compound	space group	system	method	result
pyrite-type ruthenia	-	-	r2SCAN-L	electronic density of states near the Fermi level (within about 0.4 eV) 0.545 states/eV per atom
CuAl2PSe2	F222	-	BEEF-vdW	hole eff. mass (directional harmonic avg.) 0.503 m_e
IrSnS4	P2/m	sheet, 1L nanosheet	HSE06+D3(BJ)	workfunction 6.83 eV
Ag10In3SnSb2	Pm	neutral Sb-site vacancy (V_Sb) (next to 5 Ag, 2 In and 2 Sn), 32-atom supercell, referenced to the pure elements	PBEsol	ΔEf 0.78 eV